Simulation summary

[HSE06+D3] YAgS2 (space group R3m): ΔE_f = -1.5 eV atom⁻¹
[r2SCAN+rVV10] Zn₃BeTe₄ (space group I4̄2m, no. 121): ΔE_f = -0.5 eV atom⁻¹
[r2SCAN] LaSc2S4 (space group Cmcm): ΔE_f = -2.3 eV atom⁻¹
[r2SCAN] MgAl₁₀O₁₆ (space group Cm, no. 8): ΔE_f = -3.2 eV atom⁻¹